First-principles data

La$_{4}$N$_{2}$Se$_{3}$ [C2/c], 300 K by r2SCAN+rVV10 -> frequency below which heat is carried (50%) 45 cm-1, frequency below which heat is carried (90%) 138 cm-1
trigonal Y$_{2}$O$_{2}$S, 300 K by r²SCAN -> frequency below which heat is carried (50%) 78 cm-1, frequency below which heat is carried (90%) 186 cm-1
CsGeTaS5 [P-1] by HSE -> electronic permittivity 5.92, refractive index 2.43, birefringence 0.839, reflectance below the gap 0.174, electronic polarisability 30.7 Å³ per formula unit
In$_{3}$GaN$_{4}$ [Cm], negative charge carriers (e⁻) by r2SCAN + SOC (remark: The undoped crystal's own electrons and holes change the coefficient by 10 μV/K or more up to 10¹⁸ per cm³ at 600 K and up to 10¹⁸ at 900 K, and the second set's often at heavier doping and lower temperature too. Those values hang on the gap, and on giving electrons and holes the same relaxation time. r2SCAN usually makes a gap too narrow. HSE06 gives these bands a gap of 1.02 eV) -> Seebeck coefficient at 300 K (doping 1e+18 per cm³) -142 μV/K, Seebeck coefficient at 300 K (doping 1e+19 per cm³) -48 μV/K
BaZr(BO$_{3}$)$_{2}$ [R$\bar{3}$], Ba(3d) photoemission peak, reference: barium, in space group 229 by r²SCAN -> binding energy from the valence band top 778.59 eV, binding energy shift -1.91 eV, initial state part of the shift -4.19 eV, screening part of the shift 2.29 eV
tetragonal Ba$_{2}$YCu$_{3}$O$_{6}$ by r²SCAN -> highest mode slope 7.1 cm-1/GPa, highest mode Gruneisen parameter 1.07, least Gruneisen parameter of modes from 50 cm-1 0.67, bulk modulus 96 GPa; vs expt.: bulk modulus = 125 GPa (tetragonal, high-pressure X-ray diffraction)
Sr$_{2}$HfZrO$_{6}$ [Fm$\bar{3}$m], hole-type charge carriers by r2SCAN + SOC -> Seebeck coefficient at 300 K (doping 1e+18 per cm³) 730 μV/K, Seebeck coefficient at 300 K (doping 1e+19 per cm³) 532 μV/K, Seebeck coefficient at 300 K (doping 1e+20 per cm³) 336 μV/K, Seebeck coefficient at 300 K (doping 1e+21 per cm³) 155 μV/K
PuNi3-type YNi$_{3}$ by r²SCAN -> highest phonon frequency 302 cm-1, mean phonon frequency 173 cm-1, Debye temperature of the mean phonon frequency 333 K, widest phonon gap 0 cm-1, zero point energy 32.2 meV/atom, isochoric specific heat at 298 K 0.353 J/(g K)